Li₃Nb₁₂O₃₁ [Pm] by r2SCAN => crystallographic density D_x 4.60 g/cm^3, decomposition energy (negative if stable) 78 meV atom⁻¹, atomisation energy per atom 6.48 eV atom⁻¹
GeHfMn [P-62m] by Meep, on r2SCAN => wire-grid polarisation extinction ratio for 365 nm light 29.4 dB, wire-grid polarizer transmittance at 365 nm 65 %
Co₃FeGe [Cmcm] by r2SCAN => computed VBM–CBM gap 0.00 eV
Be₂Nb(20-23) surface [P6₃/mmc] by r2SCAN+rVV10 => surface energy σ 2.96 J m-2
ilmenite NiO₃Ti [R-3] by Boltzmann equation in r2SCAN+U (remark: without scattering by spins) => ratio of κ_ph along the most conductive direction to that along the least conductive (300 K, Boltzmann equation, r²SCAN+U) 1.05, smallest principal value of the lattice thermal conductivity tensor at 300 K from the Boltzmann transport equation with r²SCAN+U 12.01 W/(m·K), average lattice thermal conductivity at 300 K (r2SCAN+U) 12.2 W/(m·K)
PdY₄Zn [F-43m] by r2SCAN => formation enthalpy -0.43 eV atom⁻¹
S₃SbSc₄ [P6₃/mmc] by r2SCAN+rVV10 => bulk modulus 98 GPa
CaF₄Mg [Cmc2₁] by r2SCAN+rVV10 => V/N 12.1 Å3/atom
chalcopyrite BCuSe₂(110) surface by r2SCAN => IP 5.28 eV
CoFe₄Nd(10-11) surface [P-6m2] by r2SCAN => surface energy σ 1.96 J m-2
InLa₂N [Cmcm] by HSE06 => formation enthalpy -0.98 eV atom⁻¹
Cs2MgInBr6 [Fm-3m] by r2SCAN+rVV10 => crystallographic density D_x 4.42 g/cm^3, decomposition energy (negative if stable) 70 meV atom⁻¹, atomisation energy per atom 3.09 eV atom⁻¹, total DOS at the Fermi energy 0.23 per eV per atom